Calculated properties

Compound & Space group & System & Method & Remark & E_f [eV atom⁻¹] \\
\hline
TaNbCrRu & P4mm, tetragonal & - & MS-PBEl & doubtful: it includes the strain energy of another functional's geometry & -0.25 \\
Be6Hg2MgZn3Te12 & Cm & - & r²SCAN & - & -0.42 \\
NdSF & P4/nmm, tetragonal & - & SevenNet-l3i5 (machine-learned potential) & - & -3.04 \\
MgRhIn2 & Cmcm & - & MS-PBEl & doubtful: it includes the strain energy of another functional's geometry & -0.37 \\
SrRuFeO6 & P312, trigonal & - & WC & doubtful: it includes the strain energy of another functional's geometry & -1.60 \\
HfPt4S4Se6 & C2/m, monoclinic & freestanding sheet, number of layers: 1 & N12 & doubtful: it includes the strain energy of another functional's geometry & -0.55 \\
BaMg3Ga2 & C2/m & - & MS1 & doubtful: it includes the strain energy of another functional's geometry & -0.28 \\
Hf3TiAs4 & P3m1, trigonal & - & r²SCAN & - & -1.14 \\
MnB2TiO6 & R-3 & - & HSE06 & - & -2.63 \\
HfScGe2Sb2 & Imma & - & GGA-PBEsol & - & -0.57 \\
MgGaAlO4 & Imma, orthorhombic & - & RPA@r2SCAN & doubtful: it includes the strain energy of another functional's geometry & -2.89 \\
SnGeS2 & P21/c, monoclinic & - & rev-vdW-DF2 & - & -0.49 \\
BaPb4Se5 & Immm & - & HSE06 & - & -0.93 \\
TaWMo3 & I4mm & - & GGA-PBEsol & - & -0.12 \\
Sn3Pb & I-42d, tetragonal & - & PBEsol+SOC & - & 0.02 \\
CsRb2Ag3As2 & R-3m, rhombohedral & - & GGA-PBEsol & - & -0.34 \\
Mo4W5Ir3Pt3Al9 & P1 & - & r²SCAN & - & -0.20 \\
ZrTi2Ni4Si4 & Immm & - & PET-OMat-S (machine-learned potential) & - & -0.83 \\
PbCd2SeTe2 & Cm & - & r2SCAN+SOC & doubtful: it includes the strain energy of another functional's geometry & -0.48 \\
SrPt2GaAl & I-4m2 & - & GGA-PBEsol & - & -0.88 \\
Pb4MgSe5 & I4, tetragonal & - & WC & doubtful: it includes the strain energy of another functional's geometry & -0.72 \\
BaPtGaPbGe & Aem2, orthorhombic & - & optB88-vdW & - & -0.64 \\
Nb3GaN & Cmcm & - & r2SCAN-L & - & -0.77 \\
Fe3Co2Pt7Ni2 & P4/mmm, tetragonal & - & PET-OMat-S (machine-learned potential) & - & -0.16 \\